First-principles data

r²SCAN+rVV10 gives 2H-moly disulfide in P63/mmc an E_form of -0.99 eV per atom. Measurements on it find a formation enthalpy of -276.1 kJ/mol (molybdenite, C7, 298.15 K). r²SCAN+U predicts that triclinic CoPd2ZrO6 in P1 has an E_form of -1.69 eV per atom. r²SCAN+rVV10 predicts that tetragonal Si3BP5 in P-4 has a computed VBM–CBM gap of 0.00 eV. r2SCAN meta-GGA gives tetragonal La2CdS4 in I-42d a computed Eg^dir of 2.27 eV. Experiment gives La2CdS4 (Th3P4 type, I-43d) an optical gap of 2.6 eV (approximate, optical absorption). r2SCAN meta-GGA predicts that monoclinic Sr3VSb3 in P21/c has a computed Eg^dir of 0.16 eV. a test of r²SCAN's magnetic order (no splitting calculated) gives tetragonal CsMn2TeF3 in I-4m2 (remark: not an altermagnet) a mean AM spin splitting at the HSE06 level of 0.000 eV. r2SCAN meta-GGA gives tetragonal Ba2MoN2 in P4/nmm a largest local moment of 0.38 μB, a spontaneous magnetization of 0.00 T, a Fermi-level spin polarization magnitude of 0.00 % and a lowest energy among non-FM spin configurations, referenced to FM of -5 meV per magnetic atom. r2SCAN meta-GGA predicts that orthorhombic Ca3TiO5 in Pnma has a ρ_calc of 3.09 g cm⁻³, a signed distance to the hull of all other phases (positive above) of 36 meV/atom and an E_coh of 6.11 eV per atom. r²SCAN+U gives monoclinic SrLa2CoO6 in C2/m (remark: the magnetic order is undecided) a net spin moment of 0.00 μ_B/atom. r²SCAN+U predicts that Ni2CrGeO6 in P1 has a modulus of rigidity of 102 GPa and a Young's modulus (Y) of 262 GPa. r²SCAN+rVV10 gives orthorhombic RuTa2O7 in Pnna a ρ_calc of 8.31 g cm⁻³, a signed distance to the hull of all other phases (positive above) of 87 meV/atom and an E_coh of 6.81 eV per atom. r2SCAN meta-GGA gives tetragonal Co2Sn2Ge in P-4c2 a V/N of 16.6 Å^3/atom. r2SCAN meta-GGA gives orthorhombic MnHf2TaN5 in Cmc21 a computed VBM–CBM gap of 0.00 eV. r²SCAN+rVV10 gives orthorhombic BiAuSc2O6 in Imma a ρ_calc of 7.50 g cm⁻³, a signed distance to the hull of all other phases (positive above) of 3 meV/atom and an E_coh of 5.55 eV per atom. r²SCAN+rVV10 predicts that TiCu3P2 in P21/m has a V/N of 13.2 Å^3/atom. r²SCAN+rVV10 gives FePdSnGeS4 in Pc a largest local moment of 3.20 μB, a spontaneous magnetization of 0.00 T and a lowest energy among non-FM spin configurations, referenced to FM of -80 meV per magnetic atom.